Computed values

| Formula | Symmetry | Method | Result |
|---|---|---|---|
| Li$_8$SiO$_6$ | P6$_3$cm, hexagonal | r2SCAN | elastic constant (C11) 162 GPa; elastic constant (C12) 43.1 GPa; elastic constant (C13) 48.9 GPa; elastic constant (C33) 156 GPa; elastic constant (C44) 68.9 GPa |
| TeO$_2$ | C2, monoclinic | r2SCAN | elastic constant (C46) 3.5 GPa |
| Ni$_4$ZrHf$_2$Sb$_4$ | I$\bar{4}$2m, tetragonal | r2SCAN | elastic constant (C11) 225 GPa; elastic constant (C12) 71.6 GPa; elastic constant (C13) 69.4 GPa; elastic constant (C33) 217 GPa; elastic constant (C44) 66.2 GPa; elastic constant (C66) 70.9 GPa |
| AlNiLa$_3$S$_7$ | P6$_3$, hexagonal | r2SCAN and HSE06 | elastic constant (C11) 108 GPa; elastic constant (C12) 35.2 GPa; elastic constant (C13) 48.9 GPa; elastic constant (C33) 62.1 GPa; elastic constant (C44) 35.7 GPa |
| BaTi2O5 | C2 | r2SCAN | elastic constant (C11) 252 GPa; elastic constant (C12) 98.7 GPa; elastic constant (C13) 94.3 GPa; elastic constant (C22) 229 GPa; elastic constant (C23) 98.9 GPa; elastic constant (C33) 154 GPa |
| Ba2BiO4 | C2 | r2SCAN | elastic constant (C11) 164 GPa; elastic constant (C12) 64.3 GPa; elastic constant (C13) 63.6 GPa; elastic constant (C22) 121 GPa; elastic constant (C23) 71.6 GPa; elastic constant (C33) 122 GPa |
| Al$_3$InN$_4$ | Cm, monoclinic | r2SCAN | elastic constant (C44) 98.4 GPa; elastic constant (C55) 108 GPa; elastic constant (C66) 95.9 GPa; elastic constant (C15) 20.3 GPa; elastic constant (C25) -9.5 GPa; elastic constant (C35) -6.8 GPa |
| MoO$_5$P | Cc, monoclinic | r2SCAN+U and HSE06 | elastic constant (C46) -1.7 GPa |